* Y6C2PS3 in C2/m, (010) surface, 11.3 Å film: r²SCAN density of states within about 0.2 eV of the Fermi level 0.431 states/eV per atom
* Zr4N5 in C2/m, monoclinic: r²SCAN density of states within about 0.2 eV of the Fermi level 0.214 states/eV per atom
* Zr2PtGa2 in P4/mbm, (100) surface, 13.0 Å film: PBEsol density of states within about 0.2 eV of the Fermi level 0.678 states/eV per atom
* TiAu2(101) in I4/mmm, tetragonal, 9.5 Å slab: vdW-DF2 density of states within about 0.2 eV of the Fermi level 0.926 states/eV per atom, spin polarisation near the Fermi level 13.75 %, largest spin moment on one atom 0.645 μB
* La2Pd6In(10-11) in P-3m1, trigonal, 7.7 Å slab: SG4 density of states within about 0.2 eV of the Fermi level 0.390 states/eV per atom
* ZrNb2VN4(100) in Imm2, orthorhombic, 5.9 Å slab: r2SCAN+SOC density of states within about 0.2 eV of the Fermi level 0.602 states/eV per atom
* La2Ni4P3(100) in I-4m2, tetragonal, 3.9 Å slab: r²SCAN density of states within about 0.2 eV of the Fermi level 0.959 states/eV per atom
* WV3Se8 in Cm, monoclinic, freestanding sheet, thickness 1 layer: r2SCAN+D3(BJ) density of states within about 0.2 eV of the Fermi level 0.232 states/eV per atom, spin polarisation near the Fermi level 0.71 %, largest spin moment on one atom 1.210 μB